Task: estimate the r²SCAN result for orthorhombic intermetallic Ru₃CoAgAl₄ (space group Fmm2, orthorhombic) (biaxially strained by +3.6% in the (001) plane, cell otherwise fixed).
Answer: spin polarisation near the Fermi level -16.80 %, largest spin moment on one atom 2.176 μB, energy relative to the unstrained cell 41.22 meV/atom and mean in-plane stress, positive in tension 12.08 GPa

Task: estimate the PET-OMat-S (machine-learned potential) result for hexagonal intermetallic SrLa₂Ni₃Ag₃ (space group P-62m, hexagonal).
Answer: formation energy -0.17 eV per atom